- Ga₂CuPtSr (space group P4/nmm), +1.5% biaxial strain in the (001) plane, other dimensions held: r²SCAN E_strain 4.962 meV/atom, ⟨σ∥⟩ (tension positive) 2.598 GPa
- ZrO₂ (space group Pca2₁), +4.5% shear strain between [010] and [100]: PET-MAD-S 1.6 (machine-learned potential) E_strain 8.671 meV/atom, τ 5.372 GPa
- In4GaAlN6 (space group P3), +4.5% shear strain between [11-20] and [1-100]: GFN1-xTB (tight binding) E_strain 3.308 meV/atom, τ 1.578 GPa
- rocksalt SnTe, +1% uniaxial strain along [111]: PBEsol E_strain 0.357 meV/atom, stress along the uniaxial loading direction (positive for tension) 0.431 GPa
- MgZnO2 (space group I-42d), -0.75% biaxial strain in the (001) plane: PBEsol E_strain 0.479 meV/atom, ⟨σ∥⟩ (tension positive) -0.788 GPa
- V2CrRuN4 (space group P3m1), -3.6% uniaxial strain along [1-100], other dimensions held: PET-OMAD-S (machine-learned potential) E_strain 19.50 meV/atom, stress along the uniaxial loading direction (positive for tension) -21.61 GPa
- C₄H₂₀Cl₆Ir₂O₆ (space group P1̄), +1.6% biaxial strain in the (001) plane, other dimensions held: r²SCAN+D3(BJ)-ATM E_strain 0.549 meV/atom, ⟨σ∥⟩ (tension positive) 0.472 GPa
- ordered Ga₀.₂₅Al₀.₇₅As (space group R3m), -1% biaxial strain in the (0001) plane: WC E_strain 2.312 meV/atom, ⟨σ∥⟩ (tension positive) -1.622 GPa
- GaMnGe (space group P4/nmm), +3.6% biaxial strain in the (001) plane: WC E_strain 28.41 meV/atom, ⟨σ∥⟩ (tension positive) 7.661 GPa
- Nb4ZnC2As (space group P-6m2), -0.75% biaxial strain in the (0001) plane: MACE-MPA-0 (machine-learned potential) E_strain 1.305 meV/atom, ⟨σ∥⟩ (tension positive) -1.914 GPa
- CuLa₂P₂O (space group C2/m), -0.5% biaxial strain in the (001) plane: r²SCAN E_strain 0.752 meV/atom, ⟨σ∥⟩ (tension positive) -1.077 GPa
- Zn₃SeTe₂ (space group C222), +1.5% biaxial strain in the (001) plane: Stillinger-Weber (force field) (remark: doubtful: it relaxed to a cell whose proportions differ from the given one's by over 8%) E_strain 2.440 meV/atom, ⟨σ∥⟩ (tension positive) 1.004 GPa
- cinnabar-type HgSe, +3.6% shear strain between [11-20] and [1-100]: PET-OMat-S+D3(BJ) (machine-learned potential) E_strain 1.623 meV/atom, τ 0.569 GPa
- Mo₃W₂Nb₄ (space group P3̄m1), +0.5% biaxial strain in the (0001) plane: r²SCAN E_strain 0.827 meV/atom, ⟨σ∥⟩ (tension positive) 1.527 GPa
- PdKF₆ (space group R3̄m), -2.4% uniaxial strain along [1-100]: MACE-MPA-0 (machine-learned potential) E_strain 0.194 meV/atom, stress along the uniaxial loading direction (positive for tension) -0.158 GPa
- monoclinic HfO₂ (space group P2₁/c), +1.5% shear strain between [010] and [001]: PET-MAD-S 1.6 (machine-learned potential) E_strain 0.771 meV/atom, τ 1.458 GPa
- ordered In₀.₈Ga₀.₂N (space group I4̄), -1.2% biaxial strain in the (001) plane: SOGGA11 E_strain 1.834 meV/atom, ⟨σ∥⟩ (tension positive) -1.621 GPa
- Ni₄PtFe (space group C2/m), +3.6% shear strain between [001] and [010]: PET-OMat-S (machine-learned potential) E_strain 6.226 meV/atom, τ 4.693 GPa
- Ti6CrSb2 (space group Amm2), -1% uniaxial strain along [001]: MACE-MPA-0 (machine-learned potential) (remark: doubtful: it relaxed to a cell whose proportions differ from the given one's by over 8%) E_strain 0.565 meV/atom, stress along the uniaxial loading direction (positive for tension) -1.052 GPa
- SrPd4O8 (space group R-3m), +1.5% biaxial strain in the (0001) plane: BEEF-vdW E_strain 4.057 meV/atom, ⟨σ∥⟩ (tension positive) 2.720 GPa
- ordered MgTiIrIn₀.₅Al₀.₅ (space group P4̄m2), -1% biaxial strain in the (001) plane: MACE-MPA-0 (machine-learned potential) E_strain 0.931 meV/atom, ⟨σ∥⟩ (tension positive) -0.931 GPa
- antiperovskite SnCa₃O (space group Pm3̄m), +0.75% uniaxial strain along [111]: r²SCAN E_strain 0.428 meV/atom, stress along the uniaxial loading direction (positive for tension) 0.942 GPa
- ordered Si₀.₅Sn₀.₅ (space group Cm), -1.5% biaxial strain in the (001) plane, other dimensions held: r²SCAN E_strain 6.126 meV/atom, ⟨σ∥⟩ (tension positive) -2.263 GPa
- Ca6SnSiO2 (space group P4/mmm), -2.4% biaxial strain in the (110) plane: PBEsol+D3 E_strain 12.41 meV/atom, ⟨σ∥⟩ (tension positive) -4.270 GPa